DFT results

* As dangling bond (backed by one Al, one Ga and one In) with added OH near the interface of Al2O3 on As-terminated In0.5Ga0.5As(001), In0.5Ga0.5As side of interface 2 with Al2O3 (lower In0.5Ga0.5As(001) face, As-terminated), distance 0.8 Å: HSE (remark: one site in one model; the defect moves or rebonds away from this site; the site was built around H, so may be tight; a lower structure may be missing; the passivant also bonds to other atoms; a nearby site is lower; a lower state of another sort isn't counted; not checked against measurements) binding energy (positive if bound) relative to a free OH radical (Fermi level at the VBM of In0.5Ga0.5As) 2.68 eV
* Si dangling bond (backed by three Si) with added OH near the interface of HfO2 on Si(001), at a depth of 0.6 Å in Si, measured from interface 1 between its upper (001) face and HfO2: HSE (remark: one site in one model; a nearby site is lower; a lower state of another sort isn't counted; the site was built around H, so may be tight; a lower structure may be missing; not checked against measurements) binding energy (positive if bound) relative to a free OH radical (Fermi level at the VBM of Si) 4.22 eV